| Formula | Space group | System | Method | Result | measured |
|---|---|---|---|---|---|
| Au1 Cu1 Se3 | C2/c | - | DFT (r2SCAN) | density ρ 6.73 g/cm3; E_hull (compound itself excluded from the hull) 135 meV/atom; cohesive energy of the solid 2.98 eV/atom; D(EF) 0.15 per eV per atom | - |
| Ge2 Nd1 Re2 | C2/m | - | phonons alone in PBEsol, at 300 K | electronic mean free path ℓ at T = 300 K 4.6 nm | - |
| Cd2 Hg1 S3 | Cmc21 | temperature: 300, bands: hse06, carriers: holes, doping: 19 | strained cells' stresses (r²SCAN+rVV10) | P-wave modulus (AMSET input) 82 GPa | - |
| Th2SeI2 | R-3m | - | r²SCAN+D4 | density ρ 7.74 g/cm3; E_hull (compound itself excluded from the hull) 8 meV/atom; D(EF) 0.44 per eV per atom | - |
| Sc1 Ti1 (21-30) surface | P-6m2 | - | DFT (r2SCAN) | surface energy per unit area 1.45 J/m2 | - |
| SrPt2As2 | P21/c | - | DFT (r2SCAN) | atomic volume 20.0 Å3/atom | - |
| Ag1 In1 Mg2 S4 | Pmn21 | temperature: 300 | DFT (r2SCAN) | maximum directional lattice thermal conductivity at 300 K from the Boltzmann transport equation with r2SCAN 2.96 W m⁻¹ K⁻¹; average lattice thermal conductivity κL at 300 K without isotope scattering (Boltzmann transport equation, r2SCAN) 2.49 W m⁻¹ K⁻¹; fractional four-phonon contribution to the inverse lifetime of heat-carrying phonons at 300 K from Boltzmann transport theory at the r2SCAN level 21.1 %; mean free path above which phonons carry half of the heat at 300 K (Boltzmann transport, r²SCAN) 78.7 nm; r2SCAN-BTE κl ∥ a at 300 K 2.96 W m⁻¹ K⁻¹; r2SCAN lattice thermal conductivity κL in the b direction at 300 K from the phonon Boltzmann equation 2.01 W m⁻¹ K⁻¹ | - |
| Al2 As4 Ba3 | Pnma | - | HSEsol | computed minimum direct energy gap 1.66 eV; computed band gap including spin-orbit coupling 1.59 eV; density ρ 4.96 g/cm3; E_hull (compound itself excluded from the hull) -15 meV/atom | Al2 As4 Ba3 (orthorhombic): density = 4.909 g/cm³ (200 K, from X-ray cell) |
| Ca3PN | Pm-3m | - | r²SCAN+rVV10 | B0 70 GPa | - |
| Bi2 Pb5 Te8 (0001) surface | P-3m1 | - | r²SCAN+rVV10 | ionization energy 5.24 eV | - |
| C3 Ti2 V1 | Immm | - | DFT (r2SCAN) | room-temperature resistivity 27.4 μΩ-cm | - |
| Nb1 O4 Sr2 | I4/mmm | - | r²SCAN, from the optical spectrum | free-carrier plasma frequency ωp 2.97 eV | - |
| Dy1 Ga4 Ni1 | Cmcm | - | DFT (r2SCAN) | intrinsic London penetration depth from r²SCAN, with any correction for spin-orbit coupling 49 nm; coherence length ξ of the defect-free superconductor from r2SCAN, with any correction for spin-orbit interaction 1687 nm; electron–phonon coupling constant times mean square phonon energy (r2SCAN, including any spin–orbit correction) 101 meV²; Allen–Dynes logarithmic average frequency 12.7 meV | - |
| Ca3 Cu4 Zn4 | I-43m | - | DFT (r2SCAN) | shear modulus μ 28 GPa; Young modulus 73 GPa | - |
| Gd2ReO5 | P4/n | - | DFT (r2SCAN) | shear modulus μ 67 GPa; Young modulus 175 GPa | - |
| Ca4 O19 Ru6 | I23 | - | DFT (r2SCAN) | computed band gap 0.60 eV | - |